DFT results

crystal & symmetry & system & method & density of states within about 0.4 eV of the Fermi level [states/eV per atom] \\
\hline
orthorhombic NbMoSi & Pnma, No. 62 & under 10 GPa pressure & DFT (PBEsol) & 0.645 \\